Calculated properties

gaseous Al(O2CH)2, name: bis(formato)aluminium
functional: B2GP-PLYP-D3(BJ)//ωB97X-D3(BJ)
remark: not checked against measurements
vertical IP: 7.63 eV
adiabatic ionization energy (AIE): 6.07 eV
electron affinity (vertical): 0.42 eV
adiabatic electron affinity (rearranged anion): 1.56 eV
anion vertical detachment energy (after anion rearrangement): 3.16 eV

SiO2 on (110) silicon, Si dangling bond (backed by three Si, a centre of the Pb family) near the interface, 0.7 Å into the Si from interface 2, total charge 0, reaction: Si• + HF → Si-F + H
functional: r²SCAN
remark: one path at one site in one model; the released atom ends up bonded, not free; an end point may not be fully relaxed; not checked against measurements
final-state energy relative to the isolated neutral dangling bond and gas-phase HF: -0.09 eV
E(separated products) − E(separated reactants): 0.49 eV

loss of one H atom from adsorbed (CH3)2NNH2 to the W(110) surface, leaving CH3N(CH2)NH2* and H*
functional: rev-vdW-DF2
remark: not checked against measurements
surface reaction energy ΔE, each adsorbate in its own cell: -0.87 eV

AlH(EtCp) adsorbed on Al-terminated RuAl(100)
functional: RPBE//rev-vdW-DF2
remark: the same calculation in rev-vdW-DF2 missed its lab check
ΔEf (vs. Al(s), CH4(g), H2(g)): 7.96 eV

amorphous In-Ga-Zn-O (In:Ga:Zn = 1:4:1), Ga atom (neighbours O at 1.83, 1.88, 1.89 and 2.00 Å; nearest metal Ga at 2.93 Å; 2.23 Å from the defect) at an O vacancy (charge +1; the missing O was bonded to 1 In and 2 Ga; nearest metals Ga at 1.7 Å, Ga at 2.2 Å, In at 2.5 Å, Ga at 3.1 Å and Ga at 3.4 Å)
functional: r²SCAN
remark: a learned potential made the glass; this form is never the stable one in HSE06
s-orbital spin population in the atom's PAW sphere: 0.005 electrons
atomic p spin population (PAW sphere): 0.010 electrons
d component of the site-projected spin magnetisation (PAW sphere): 0.004 electrons

H out-diffusion at the Ru(0001) surface, the most weakly bound atom of an adsorbed layer of 10.5 H atoms/nm² (6 per cell), with the others left on the surface, from its most stable site up to 2.15 Å deep to that on the surface, no tunneling
functional: r2SCAN+rVV10 + harmonic transition-state theory on rescaled rev-vdW-DF2 geometries and vibrations
remark: not checked against measurements; rough, as the saddle is mainly a motion of other atoms; the saddle leads to a state with another adatom moved
common logarithm of the first-order rate constant (s⁻¹) at 200 °C: 12.8
common logarithm of the first-order rate constant (s⁻¹) at 300 °C: 12.8
common logarithm of the first-order rate constant (s⁻¹) at 400 °C: 12.9

amorphous Si3N4 surface with 4.3 NH2 nm⁻² and 4.3 NH nm⁻², reaction N-H* + SiH3(NiPr2) → N-SiH2(NiPr2)* + H2 (SiH3(NiPr2) = (diisopropylamino)silane), surface cell area 1.16 nm²
functional: ωB97M-V//r2SCAN+rVV10
remark: not checked against measurements; its edge-sharing tetrahedra may be unusually reactive; one patch of a glass that a learned potential made; the slab has a lower form
ΔEr for forming the adsorbed products from the non-interacting reactants: -0.95 eV
ΔE_rxn (separated reactants → separated products): -0.90 eV
ΔEr for non-interacting reactants going to non-interacting products, with the surface annealed: -1.18 eV
desorption energy E_des of the gas-phase product: 0.05 eV

gas-phase electron-impact dissociative ionization e + AlCl2(OH) → AlCl2⁺ + OH + 2e
functional: B2GP-PLYP-D3(BJ)//ωB97X-D3(BJ)
remark: not checked against measurements
Eth (thermochemical, 0 K): 13.20 eV

monoclinic HfO2, bismuth incorporated on the hafnium sublattice, total magnetic moment 0 μB for q = +1 and 1 μB for q = 0
functional: HSE
remark: one charge is never the lowest (negative U); such energies were too low in their lab check
classical (Franck-Condon) emission energy for radiative electron capture at charge +1: 2.43 eV
E_opt (vertical), electron photoionization to the conduction band from charge 0: 4.64 eV

the gas-phase dissociative ionization e⁻ + AcOtBu → CH3C(O)OC(CH3)2⁺ + CH3 + 2 e⁻, parent molecule: tert-butyl acetate
functional: ωB97M-V//ωB97X-D3(BJ)
Eth (thermochemical, 0 K): 9.94 eV

Re adatom on free-standing N-doped monovacancy graphene, with the 3 atoms around the C vacancy replaced by N
functional: HSE06+rVV10 on r2SCAN+rVV10 geometries
remark: not checked against measurements; a trap on the path costs more to leave; leaving the opening costs more
energy barrier for passing through the monolayer from the landing site: 2.58 eV

V_O + 2 H near the m-HfO2(001)/a-SiO2 interface, z = 0.5 Å into m-HfO2, with z = 0 at interface 2
functional: HSE
remark: one site in one model
total spin magnetic moment (q = 0): 0.00 μB

Si, molybdenum interstitial defect, charge +1, spin 1/2, about C3v symmetry, nucleus: Si with 4 Si at 2.34 to 2.39 Å and 1 Mo at 2.49 Å, 2.49 Å from the atom with the most spin
functional: HSE
remark: sensitive to the k-mesh
integrated spin magnetization in the atom's Voronoi volume: 0.001 electrons
s-orbital spin population in the atom's PAW sphere: -0.005 electrons
PAW-sphere p spin population of the atom: -0.018 electrons
Nd↑ − Nd↓ in the atom's PAW sphere: 0.014 electrons

Al2O3 (R-3c, no. 167), corundum phase, (0001) biaxial tension, equal in-plane strains, relaxed along the plane normal
functional: r²SCAN
remark: past the first instability in r2SCAN
perpendicular strain ε⊥ at an in-plane biaxial strain of 16%: -5.9 %
perpendicular strain ε⊥ at an in-plane biaxial strain of 18%: -6.0 %
perpendicular strain ε⊥ at an in-plane biaxial strain of 19.1%: -6.0 %
perpendicular strain ε⊥ at an in-plane biaxial strain of 19.6%: -6.1 %
perpendicular strain ε⊥ at an in-plane biaxial strain of 20%: -6.0 %
perpendicular strain ε⊥ at an in-plane biaxial strain of 20.5%: -6.0 %

InGaZnO4 (amorphous), O atom (bonded to 2 In and 1 Ga; 3.31 Å from the defect) at an O vacancy holding one H (charge +1; as H on metal; the missing O was bonded to 2 Ga and 1 Zn; nearest metals Ga at 1.8 Å, Zn at 2.0 Å, Ga at 2.8 Å, In at 2.9 Å and In at 3.4 Å)
functional: LAK on r2SCAN geometries
remark: such values missed their lab check; a learned potential made the glass; includes a lasting rearrangement of the glass
C_Q (e²qQ/h) of ¹⁷O: 5.67 MHz

Ruddlesden-Popper-type Sr5Ti4O13, (001) film at -1% biaxial strain, space group Ccce, the ideal Ruddlesden-Popper cell's axes a ≤ b, single domain at 0 K and fixed strain
functional: r2SCAN+rVV10 with PBEsol's Born charges and ε∞
remark: this method missed its lab check
out-of-plane dielectric constant between fields of ±1 MV/cm: 56.5
induced out-of-plane polarisation at a field of 1 MV/cm: 4.91 μC cm⁻²
dielectric energy storage density under a field of 1 MV/cm perpendicular to the film: 2.44 J/cm³